Simulation summary

Formula; Space group; Theory; Energy of mixing from InGaP2 and InGaAs2 in the I-42d structure [meV/atom]
monoclinic InGaAsP; Cc; PBEsol; 2.947